r²SCAN run on C at the Σ5 (210)[001] symmetric tilt grain boundary in fcc Ir, interstitial, 6.05 solute atoms per nm² (remark: the solute changed the boundary's structure) finished: d_min(C-Ir) = 1.99 Å, Bader-analysis charge state of the carbon solute (negative = electrons gained) = -0.59 e, segregation-induced normal expansion of the grain boundary, relative to the undecorated boundary = 0.26 Å